First-principles data

When Cs₄STe (R3̄m) is calculated with PET-OMat-S (machine-learned potential), the bulk modulus is 11 GPa.
We ran r2SCAN on CsKSn₂O₃ (C2) and found that its density is 4.515 g/cm³, its mean distance to the nearest neighbour is 2.329 Å, its lattice constant a is 12.37 Å, its lattice constant b is 8.770 Å, its lattice constant c is 8.737 Å and its β of the conventional cell is 134.8 °.
When W3MoC2Si2 (P3m1) is calculated with PBEsol, the volume is 12.7 Å³ per atom.
We ran HSE06 on Nb₂Pd₃ (Immm) (uniaxial strain ε = -1.5% along [010]) and found that its calculated band gap is 0.00 eV.
When Pt₂Pd (I4/mmm) is calculated with r2SCAN, the density of states within about 0.2 eV of the Fermi level is 1.816 states/eV per atom, the mean Fermi velocity is 3.436 10⁵ m/s, the Drude plasma energy (mean over directions) is 7.656 eV, the Drude plasma energy (in the basal plane) is 7.697 eV, the Drude plasma energy (along c) is 7.574 eV and the resistivity times mean free path, ρλ (mean over directions) is 4.335 10⁻¹⁶ Ω m².
We ran HSE06 on Cd₅STe₄ (I4̄) and found that its lattice constant a is 10.15 Å, its lattice constant c is 6.425 Å, its density is 5.541 g/cm³, its mean distance to the nearest neighbour is 2.702 Å, its shortest distance from Te to its first shell of neighbours is 2.827 Å and its longest distance from Te to its first shell of neighbours is 2.848 Å.
When AgAlSe₂ (P4̄m2) (biaxial ε∥ = -1.2%, (001) plane) is calculated with PBEsol on HSE06 bands + SOC, the electron mobility at 300 K (mean over directions) is 620.5 cm²/(V s), the electron mobility at 300 K (in the strained plane, on average) is 615.0 cm²/(V s), the electron mobility at 300 K (normal to the strained plane) is 631.5 cm²/(V s), the hole mobility at 300 K (mean over directions) is 37.91 cm²/(V s), the hole mobility at 300 K (in the strained plane, on average) is 36.98 cm²/(V s) and the hole mobility at 300 K (normal to the strained plane) is 39.75 cm²/(V s).
When SnHf2SiO8 (Cmmm) is calculated with PBEsol, the transverse speed of sound in a polycrystal is 3.831 km/s and the elastic Debye temperature is 569.5 K.
When Nb₂CoRh₅ (I4/mmm) is calculated with PBEsol, the energy of formation is -0.47 eV per atom.
When Be₂Mg₂Se₃Te (R3m) (uniaxial strain ε = -1% along [11̄00]) is calculated with MACE-MPA-0 (machine-learned potential), the energy relative to the unstrained cell is 0.409 meV/atom and the uniaxial stress, positive in tension is -0.560 GPa.
We ran PBEsol on CsKTl₂Pb₂ (P4mm) and found that its shear modulus (Hill average) is 6.29 GPa, its Young's modulus (Hill average) is 16.42 GPa, its elastic constant C11 is 25.34 GPa, its elastic constant C12 is 9.82 GPa, its elastic constant C13 is 10.18 GPa and its elastic constant C33 is 17.51 GPa.
We ran PBEsol on Ba₃SrPb₂S₈ (C2) and found that its bulk modulus is 32 GPa.
We ran PET-OMAD-S (machine-learned potential) on GaAl₄P₅ (I4̄m2) and found that its volume is 20.4 Å³ per atom.
When KMgTeI (P3m1) is calculated with TPSS, the calculated band gap is 2.86 eV.
When RuGa₂Al₆ (P6̄2m) is calculated with HSE06, the density of states within about 0.2 eV of the Fermi level is 0.209 states/eV per atom, the shear modulus (Hill average) is 60.77 GPa, the Young's modulus (Hill average) is 151.6 GPa, the elastic constant C11 is 213.1 GPa, the elastic constant C12 is 72.98 GPa and the elastic constant C13 is 46.11 GPa.
When MgOBr (C2/m) is calculated with rVV10 (remark: without LO-TO splitting), the top optical phonon is 834 cm⁻¹.